TiRhPdIn in F-43m, cubic by r2SCAN => average QTAIM atomic volume of Ti 10.1 Å^3, average QTAIM atomic volume of Rh 19.7 Å^3, average QTAIM atomic volume of Pd 18.5 Å^3, average QTAIM atomic volume of In 15.6 Å^3
Sr4InBi8 in Pmm2 by r2SCAN+rVV10 => average QTAIM atomic volume of Sr 21.5 Å^3, average QTAIM atomic volume of In 29.9 Å^3, average QTAIM atomic volume of Bi 40.3 Å^3
Na4AgVCl8 in Cmmm, orthorhombic by r2SCAN+U+rVV10 => average QTAIM atomic volume of Na 9.0 Å^3, average QTAIM atomic volume of Ag 20.3 Å^3, average QTAIM atomic volume of V 9.5 Å^3, average QTAIM atomic volume of Cl 32.1 Å^3
Co3S4 in Fd-3m by r2SCAN => average QTAIM atomic volume of Co 10.2 Å^3, average QTAIM atomic volume of S 18.7 Å^3
InAl2N3 in Cmc2_1, orthorhombic by r2SCAN => average QTAIM atomic volume of In 14.2 Å^3, average QTAIM atomic volume of Al 3.8 Å^3, average QTAIM atomic volume of N 16.4 Å^3
Ru3RhGa4 in Pmmm, orthorhombic by r2SCAN => average QTAIM atomic volume of Ru 16.2 Å^3, average QTAIM atomic volume of Rh 16.2 Å^3, average QTAIM atomic volume of Ga 10.7 Å^3
HfZr8Co2 in P-1, triclinic by r2SCAN => average QTAIM atomic volume of Hf 21.7 Å^3, average QTAIM atomic volume of Zr 20.5 Å^3, average QTAIM atomic volume of Co 21.7 Å^3
HfNi3Zn9 in C2/m, monoclinic by r2SCAN => average QTAIM atomic volume of Hf 15.3 Å^3, average QTAIM atomic volume of Ni 12.8 Å^3, average QTAIM atomic volume of Zn 13.5 Å^3
Sr2Pd3Au in R-3m, rhombohedral by r2SCAN => average QTAIM atomic volume of Sr 18.0 Å^3, average QTAIM atomic volume of Pd 21.7 Å^3, average QTAIM atomic volume of Au 23.8 Å^3
Pd4GaBi in Pmna, orthorhombic by r2SCAN => average QTAIM atomic volume of Pd 17.4 Å^3, average QTAIM atomic volume of Ga 12.6 Å^3, average QTAIM atomic volume of Bi 21.4 Å^3
C12H12CoN10O2 in Aea2, orthorhombic by r2SCAN+rVV10 => average QTAIM atomic volume of Co 9.3 Å^3, average QTAIM atomic volume of C 9.9 Å^3, average QTAIM atomic volume of O 17.3 Å^3, average QTAIM atomic volume of N 12.9 Å^3, average QTAIM atomic volume of H 4.5 Å^3
Na3Sc2RhO6 in C2/m, monoclinic by r2SCAN => average QTAIM atomic volume of Na 7.7 Å^3, average QTAIM atomic volume of Sc 8.2 Å^3, average QTAIM atomic volume of Rh 12.7 Å^3, average QTAIM atomic volume of O 13.8 Å^3
Cs3Fe2F9 in P6_3/mmc, hexagonal by r2SCAN+U => average QTAIM atomic volume of Cs 33.9 Å^3, average QTAIM atomic volume of Fe 7.5 Å^3, average QTAIM atomic volume of F 15.5 Å^3
Ba8PtIn2 in C2/m, monoclinic by r2SCAN => average QTAIM atomic volume of Ba 37.9 Å^3, average QTAIM atomic volume of Pt 50.8 Å^3, average QTAIM atomic volume of In 62.9 Å^3
Ti4Rh3Pd2 in C2/m by r2SCAN => average QTAIM atomic volume of Ti 9.8 Å^3, average QTAIM atomic volume of Rh 19.7 Å^3, average QTAIM atomic volume of Pd 18.6 Å^3
LaYAgIn in F-43m, cubic by r2SCAN => average QTAIM atomic volume of La 24.7 Å^3, average QTAIM atomic volume of Y 19.0 Å^3, average QTAIM atomic volume of Ag 30.4 Å^3, average QTAIM atomic volume of In 36.8 Å^3
Sr3La4Te8 in C2/m, monoclinic by r2SCAN+rVV10 => average QTAIM atomic volume of Sr 20.0 Å^3, average QTAIM atomic volume of La 24.6 Å^3, average QTAIM atomic volume of Te 49.3 Å^3
SrWO4 in Cmc2_1, orthorhombic by r2SCAN => average QTAIM atomic volume of Sr 16.3 Å^3, average QTAIM atomic volume of W 8.8 Å^3, average QTAIM atomic volume of O 13.9 Å^3
C10H12N8O4 in C2/c, monoclinic by r2SCAN+rVV10 => average QTAIM atomic volume of C 7.0 Å^3, average QTAIM atomic volume of H 2.8 Å^3, average QTAIM atomic volume of O 16.8 Å^3, average QTAIM atomic volume of N 17.1 Å^3
half-Heusler ZrNiSn in F-43m by r2SCAN => average QTAIM atomic volume of Zr 15.1 Å^3, average QTAIM atomic volume of Ni 17.4 Å^3, average QTAIM atomic volume of Sn 24.7 Å^3
Sr3Si2 in P4/mbm by r2SCAN => average QTAIM atomic volume of Sr 23.8 Å^3, average QTAIM atomic volume of Si 41.0 Å^3
Ag2SiF8 in C2/m, monoclinic by r2SCAN => average QTAIM atomic volume of Ag 15.7 Å^3, average QTAIM atomic volume of Si 2.3 Å^3, average QTAIM atomic volume of F 13.2 Å^3
Ra3Mn2RuO9 in R3m, rhombohedral by r2SCAN+U => average QTAIM atomic volume of Ra 24.9 Å^3, average QTAIM atomic volume of Mn 6.7 Å^3, average QTAIM atomic volume of Ru 10.6 Å^3, average QTAIM atomic volume of O 12.5 Å^3
KBC3F5 in P2_1/c, monoclinic by r2SCAN => average QTAIM atomic volume of K 20.1 Å^3, average QTAIM atomic volume of B 1.3 Å^3, average QTAIM atomic volume of C 9.3 Å^3, average QTAIM atomic volume of F 15.0 Å^3
ScAuZn in P-62m, hexagonal by r2SCAN => average QTAIM atomic volume of Sc 11.3 Å^3, average QTAIM atomic volume of Au 26.6 Å^3, average QTAIM atomic volume of Zn 16.3 Å^3
CaMg3Au2 in Pmc2_1, orthorhombic by r2SCAN => average QTAIM atomic volume of Ca 14.3 Å^3, average QTAIM atomic volume of Mg 8.0 Å^3, average QTAIM atomic volume of Au 45.7 Å^3
C27H26O5S in P1, triclinic by r2SCAN+rVV10 => average QTAIM atomic volume of C 9.7 Å^3, average QTAIM atomic volume of H 6.6 Å^3, average QTAIM atomic volume of O 13.5 Å^3, average QTAIM atomic volume of S 25.9 Å^3
C8H6Br2Cl2CuN4 in P2_1/c, monoclinic by r2SCAN+rVV10 => average QTAIM atomic volume of Cu 11.3 Å^3, average QTAIM atomic volume of C 9.5 Å^3, average QTAIM atomic volume of N 14.2 Å^3, average QTAIM atomic volume of H 5.3 Å^3, average QTAIM atomic volume of Br 33.4 Å^3, average QTAIM atomic volume of Cl 29.6 Å^3
NH4NiGa2(PO4)3·2H2O in C2/c, monoclinic by r2SCAN+U => average QTAIM atomic volume of N 15.5 Å^3, average QTAIM atomic volume of H 2.4 Å^3, average QTAIM atomic volume of Ni 9.2 Å^3, average QTAIM atomic volume of Ga 7.7 Å^3, average QTAIM atomic volume of P 2.8 Å^3, average QTAIM atomic volume of O 15.5 Å^3
LaMgPH2 in P4mm by r2SCAN => average QTAIM atomic volume of La 22.1 Å^3, average QTAIM atomic volume of Mg 6.3 Å^3, average QTAIM atomic volume of P 33.6 Å^3, average QTAIM atomic volume of H 12.4 Å^3
KGaP2O7 in P2_1/c, monoclinic by r2SCAN => average QTAIM atomic volume of K 19.6 Å^3, average QTAIM atomic volume of Ga 6.7 Å^3, average QTAIM atomic volume of P 2.8 Å^3, average QTAIM atomic volume of O 15.3 Å^3
La2NiSn3 in Cm, monoclinic by r2SCAN => average QTAIM atomic volume of La 24.6 Å^3, average QTAIM atomic volume of Ni 18.7 Å^3, average QTAIM atomic volume of Sn 29.2 Å^3